Dy2MnNiO6 double perovskite by r2SCAN+U (remark: without scattering by spins) → a-axis lattice thermal conductivity κ_lat at 300 K (r2SCAN+U, phonon BTE) 7.05 W/(m K), r2SCAN+U phonon thermal conductivity in the b direction at 300 K from the Boltzmann transport equation 7.14 W/(m K), κ_ph ∥ c (300 K, BTE, r2SCAN with Hubbard U) 7.29 W/(m K), phonon thermal conductivity κ_ph in the direction where it is highest, from the Boltzmann equation with r2SCAN+U at 300 K 7.86 W/(m K), average κ_L at 300 K without isotope scattering (r2SCAN+U, phonon BTE) 7.36 W/(m K)
Tm2CuO4 in P21/c by r2SCAN+U (remark: without scattering by spins) → a-axis lattice thermal conductivity κ_lat at 300 K (r2SCAN+U, phonon BTE) 7.98 W/(m K), r2SCAN+U phonon thermal conductivity in the b direction at 300 K from the Boltzmann transport equation 10.21 W/(m K), κ_ph ∥ c (300 K, BTE, r2SCAN with Hubbard U) 10.70 W/(m K), phonon thermal conductivity κ_ph in the direction where it is highest, from the Boltzmann equation with r2SCAN+U at 300 K 10.75 W/(m K), average κ_L at 300 K without isotope scattering (r2SCAN+U, phonon BTE) 9.64 W/(m K)